First-principles data

compound	symmetry	system	theory	result
wurtzite gallium(III) arsenide	P6_3mc, no. 186	-2.25% strain along [11-20], no Poisson relaxation	bond-order (force field)	total energy per atom referenced to zero strain 4.858 meV atom⁻¹; σ (uniaxial, tension positive) -3.083 GPa
ordered HgTe0.75Se0.25	P-43m, no. 215	+1.6% strain along [110], no Poisson relaxation	DFT-LDA	total energy per atom referenced to zero strain 1.765 meV atom⁻¹; σ (uniaxial, tension positive) 1.138 GPa
PtNb3Si4	Pm, no. 6	-	GGA-PBEsol	mean Nb-site bond distance (CN = 7) 2.685 Å
rock-salt CsBr	Fm-3m	-1.5% biaxial strain in the (001) plane	PBE+D4	lowest zone-centre optic mode frequency (negative when imaginary) 67.08 cm-1